{"compound": "nitrogen incorporated in place of oxygen in an amorphous InGaZnO₄ network quenched at 270 kelvin per picosecond", "system": "on a host O site, original nearest neighbours Zn (1.87 Å), Zn (1.98 Å), In (2.08 Å) and In (2.22 Å)", "method": "HSE06 (relaxed in HSE06)", "remark": "a learned potential made the glass; not checked against measurements, and a related check on crystals missed; the RPA puts such levels lower in energy; one site in one model; includes a lasting rearrangement of the glass", "(−/+) transition level below the conduction band [eV]": 0.72}